Task: estimate the r²SCAN result for CrNaTe2 (R-3m) (remark: doubtful: the gap is so narrow that the bands may be crossed or inverted).
Answer: theoretical band gap 0.07 eV

Task: estimate the r²SCAN result for Cu2NiTi (P4/nmm).
Answer: mean atomic volume 12.4 Å³ per atom